crystal & symmetry & case & functional & remark & result \\
\hline
CoNiGe2 & Pmn2_1, #31 & - & PBE & - & density of states within about 0.4 eV of the Fermi level 0.442 states/eV per atom \\
SnSi5 & P3m1 & - & PBEsol & - & volume 22.2 Å³/atom \\
Hf2TiVSi8 & Cm, #8 & - & r²SCAN & doubtful: it includes the strain energy of another functional's geometry & energy of formation -0.44 eV/atom \\
anti-NiAs-type niobium(III) nitride & - & (10-10) surface, 7.5 Å thick film & PBEsol & - & density of states within about 0.2 eV of the Fermi level 0.460 states/eV per atom \\
Li2CdGeS4 & Pmn2_1, #31 & - & r²SCAN & - & mean electron mass 0.30 m_e \\
antimony tritelluride & - & P_{Te} (3-fold site) in a sheet, 8.33% P-doped & HSE06 & - & computed widest gap near the Fermi level 0.966 eV; computed gap between filled and empty levels 0.000 eV; net spin moment of the cell 0.999 μB; largest spin moment on one atom 0.114 μB \\
magnesium cobalt sulfide & Fd-3m, #227 & I_{S}, 1 in every 16 substituted & rSCAN & doubtful: it includes the strain energy of another functional's geometry & substitution energy 1.77 eV \\
SnCdTe2 & R-3m, #166 & v_{Sn}^0, 28-atom host supercell, chemical potentials taken from the elemental phases & PET-OMAD-S (machine-learned potential) & - & defect formation energy 0.89 eV \\
Zn5S2Se2Te & Imm2, #44 & (100) surface, 4.0 Å thick film & r²SCAN & - & ionization energy 5.39 eV \\
Mg6SeTe5 & P-3m1, #164 & (10-10) surface, 7.1 Å thick film & PBEsol & - & surface energy 0.67 J/m2 \\
Bi2InSbTe6 & Cm, #8 & - & PBE+D3(BJ) & - & density of states within about 0.4 eV of the Fermi level 0.174 states/eV per atom \\
PbSnSTe & R3m & (11-20) surface, 4.4 Å film & PBE & - & mean distance to the nearest neighbour 2.747 Å; distance between the film's outermost nuclei 2.198 Å; shortest distance between two atoms 2.621 Å \\
Co2NiSi6 & P-3m1 & (10-10) surface, 6.5 Å film & LDA & - & surface energy 2.23 J/m2 \\
indium metal & - & (111) film, ~9 Å thick, outermost In replaced by Ta & PBEsol & - & work function 4.30 eV \\
HfTi2N3 & P-3m1, #164 & (10-10) surface, 10.7 Å thick film & PBE & - & density of states within about 0.2 eV of the Fermi level 0.466 states/eV per atom \\
WMo2Si6 & C222 & (001) surface, 19.9 Å film & HSE06 & doubtful: the step to a band edge, which was taken from another method's bands, may not hold here & computed band gap 0.00 eV \\